Computed values

When Nb2WReSe8 (Pmm2) is calculated with r²SCAN+rVV10, the magnetization M is 0.14 μB/atom.

We ran r²SCAN on tetragonal S4 V1 Zr1 (I-4) and found that its formation energy from the elements is -1.10 eV atom⁻¹.

When rhombohedral Al6 As5 Sb1 (R3) is calculated with HSE, the formation energy from the elements is -0.56 eV atom⁻¹.

When tetragonal NaHSe (sodium hydrogen selenide) (P4mm) is calculated with optB88-vdW, the highest phonon frequency at q = 0 for the cell used in the calculation is 2263 cm⁻¹ and the energy difference ΔE with respect to the P4/nmm phase is 57.30 meV atom⁻¹.

When orthorhombic As2 Ga1 In3 Sb2 (Pmm2) is calculated with GGA-PBEsol (remark: without LO-TO splitting), the maximum zone-center phonon frequency (no LO-TO splitting) is 225 cm⁻¹.

We ran GGA-PBEsol on NaLiSn4Cl10 (I422) (at 2 GPa) and found that its volume is 22.7 Å³ per atom.

We ran LDA on tetragonal Al1 Hg1 Y2 (P4/mmm) and found that its volume is 23.0 Å³ per atom.

When triclinic C6H2B2Cl2O4 (P-1) (at 4 GPa) is calculated with rVV10, the me* is 1.28 m0.

When monoclinic Fe2 Ni3 Pt3 (Cm) is calculated with EAM (force field), the B0 is 175 GPa.

When cristobalite-type germanium dioxide (P41212) is calculated with evGW0@r²SCAN, the calculated band gap Eg is 6.66 eV. In experiments on GeO2 (amorphous), the optical gap is 5.63 eV.

We ran r²SCAN on monoclinic Al6 Nb1 (C2/m) (-1.6% uniaxial strain along [001]) and found that its volume is 16.2 Å³ per atom.

We ran BEEF-vdW on monoclinic Cu1 La1 Mg1 (C2/m) (at 2 GPa) and found that its volume is 24.1 Å³ per atom.